Calculated properties

Formula	Space group	Method	Mean Bader basin volume (K) [Å³]	Mean Bader basin volume (Pb) [Å³]	Mean Bader basin volume (Cl) [Å³]
monoclinic potassium lead chloride (KPb₂Cl₅)	#14	r2SCAN+rVV10	20.9	23.0	29.7